The (10-10) surface of AuCoS2 (R-3m) (3.8 Å film) was studied in PBEsol, where its net magnetization equals 0.04 μB per atom. orthorhombic Cu₂HgSiTe₂S₂ (No. 42) was studied in vdW-DF2, where its V/N equals 26.9 A^3/atom. A neutral La interstitial in MgLa2Rh4Si3 (P-4m2) (30-atom cell) was studied in LDA, where its near-Fermi-level density of states (DOS, window half-width ≈ 0.4 eV) equals 0.546 states/eV per atom. Within r²SCAN, the (11-20) surface of hexagonal Pt₂SnBi (No. 187) (film thickness 8.5 Å) (remark: doubtful) is found to have a near-Fermi-level density of states (DOS, window half-width ≈ 0.2 eV) of 0.501 states/eV per atom. spinel Sn3N4 (Fd-3m) was studied in LDA, where its V/N equals 13.3 A^3/atom. Within r2SCAN+SOC, a substitutional gold impurity at the ruthenium site (Au(Ru)) in tetragonal Ru₂Al₃ (No. 139) (substituted fraction x = 1/18) is found to have a near-Fermi-level density of states (DOS, window half-width ≈ 0.4 eV) of 0.238 states/eV per atom. A substitutional tin impurity at the indium site (Sn(In)) in tetragonal Ti₆In₂N (No. 123) (substituted fraction x = 1/8) was studied in HSE06, where its near-Fermi-level density of states (DOS, window half-width ≈ 0.4 eV) equals 0.784 states/eV per atom. The (100) surface of orthorhombic vanadium(III) oxyfluoride (No. 62) (film thickness 10.5 Å) was studied in HSE06, where its theoretical electronic band gap equals 3.03 eV. Within MS1, Nb3MoN4 (P-6m2) is found to have a near-Fermi-level density of states (DOS, window half-width ≈ 0.4 eV) of 0.323 states/eV per atom. A (110) film of HfZrAg2 (about 7 Å thick) was studied in HSE06, where its E_vac − E_F equals 4.17 eV. A sheet of rhombohedral GeSbTe₃ (No. 148) (N = 2 layers) was studied in rVV10, where its VBM depth below vacuum equals 4.96 eV. Within r²SCAN, the (100) surface of tetragonal ScHfTi₂Sb₂ (No. 107) (film thickness 3.9 Å) is found to have an avg. NN distance r_NN of 2.832 Å, a distance between the top and bottom atomic planes of the slab of 3.359 Å and a shortest interatomic distance of 2.767 Å. monoclinic Co₂Ag₃Al₃ (No. 8) was studied in r²SCAN (remark: doubtful), where its V/N equals 14.4 A^3/atom. The (100) surface of monoclinic CoAg₃Cu₂ (No. 12) (film thickness 8.2 Å) was studied in HSE06 (remark: doubtful: it includes the strain energy of another functional's geometry), where its surface formation energy equals 1.13 J/m2. Within MS1, tetragonal RuIrCu₂Al₈ (No. 89) is found to have a near-Fermi-level density of states (DOS, window half-width ≈ 0.4 eV) of 0.421 states/eV per atom. A neutral Ca-on-Sr antisite in Sr3CaO4 (Pm-3m) (32-atom cell, from the pure elements) was studied in HSE06, where its defect formation energy equals -0.39 eV. monoclinic CuBiO₂ (No. 12) was studied in vdW-DF2 (remark: doubtful: it includes the strain energy of another functional's geometry), where its enthalpy of formation equals -1.11 eV atom⁻¹. Within HSE06, a substitutional sulfur impurity at the selenium site (S(Se)) in monoclinic Cs₂CaSe₂ (No. 15) (substituted fraction x = 1/12) is found to have a theoretical largest E_g near the Fermi energy of 3.069 eV and a theoretical energy gap between occupied and unoccupied states of 3.069 eV. orthorhombic TaMnNiRh₅ (No. 47) was studied in MACE-MPA-0 (machine-learned potential), where its transverse acoustic velocity v_T in polycrystalline form equals 3.120 km/s and its Debye temperature derived from elastic moduli equals 427.9 K. Within HSE06, orthorhombic BaCdS₂ (No. 62) is found to have a theoretical minimum direct energy gap of 2.697 eV. cubic Zr₄Au₄Al₃Ga (No. 215) was studied in HSE06, where its Debye temperature derived from elastic moduli equals 321.5 K. The (11-20) surface of trigonal Li₂TiN₂ (No. 164) (film thickness 9.1 Å) was studied in rev-vdW-DF2 (remark: doubtful: it includes the strain energy of another functional's geometry), where its surface formation energy equals 1.70 J/m2. Within HSE06, the (110) surface of tetragonal Zr₆C₂N (No. 136) (film thickness 7.7 Å) is found to have a theoretical electronic band gap of 0.00 eV. Within HSE06, cubic Lu₄NO₃ (No. 221) is found to have a V/N of 12.9 A^3/atom.